Simulation summary

According to r²SCAN with HSE06 band edges, Rh on Zn's site in zinc-blende ZnSe (F-43m) (remark: less sure for a partly filled d or f shell; a charge may not be stable; the host's gap may be too narrow) has a transition level above valence band (+2/+1) of 0.11 eV and a transition level below conduction band (+2/+1) of 2.31 eV.
At the HSE level, the $\mathrm{Zr_{Si}}$–$\mathrm{O_{i}}$ pair in alpha-quartz silica (P3$_{2}$21) (net spin 1 μB at charge -1 and 0 μB at charge -2, in a metastable form at charge -1) shows a transition level above valence band (-1/-2) of 4.11 eV and a transition level below conduction band (-1/-2) of 3.71 eV.
At the HSE level, a $\mathrm{C_{O}}$ center in hafnon (hafnium silicate) (remark: the host's gap may be too narrow) shows a transition level above valence band (+1/0) of 2.90 eV and a transition level below conduction band (+1/0) of 4.35 eV.
According to HSE06 + a hydrogenic model with r²SCAN's band mass, a $\mathrm{S_{Sb}}$ center in Al$_{8}$SbAs$_{7}$ (F-43m) (an ordered alloy) (remark: this method missed its lab check) has a transition level above valence band (+1/0) of 1.63 eV and a transition level below conduction band (+1/0) of 0.03 eV.